{"formula": "NaCl-type lanthanum antimonide", "xc": "r2SCAN+rVV10", "wavelength of the dip in reflectivity [nm]": 650, "minimum reflectance of the dip [%]": 35}
{"formula": "SrNiCuGe", "sg": "R3m", "xc": "r²SCAN", "ρλ figure of merit along the worst transport axis [×10⁻¹⁶ Ω m²]": 117}
{"formula": "RbNa2BiF6", "sg": "No. 146", "xc": "r2SCAN shifted to the HSE06 gap+SOC", "static index of refraction (electronic only)": 1.54, "electronic part of the relative permittivity (ε_el)": 2.36, "n at 589 nm": 1.56, "zero-frequency electronic birefringence Δn(0)": 0.026, "birefringence at 589 nm": 0.029, "reciprocal dispersive power": 39}
{"formula": "Ca3Ni6IrB2", "sg": "R-3m", "xc": "r²SCAN", "absolute value of the nuclear quadrupole coupling constant of boron [MHz]": 0.419, "highest-frequency B NQR line [MHz]": 0.210}